Computed values

Q: What does Stillinger-Weber (force field) give for CdZnTe2 (space group R3m) (remark: without LO-TO splitting)?
A: The ω_max(Γ) is 265 1/cm.

Q: What does CHGNet 0.3.0 (machine-learned potential) give for SnSiO4 (space group Cmmm) (strained +1.8% in shear between [100] and [001]) (remark: without LO-TO splitting)?
A: The ω_max(Γ) is 801 1/cm.

Task: estimate the PBEsol result for PbZn5SeTe5 (space group P3m1) (remark: without LO-TO splitting).
Answer: ω_max(Γ) 206 1/cm

Task: estimate the PBEsol result for IrCo2Al (space group P4/mmm) (remark: without LO-TO splitting).
Answer: ω_max(Γ) 313 1/cm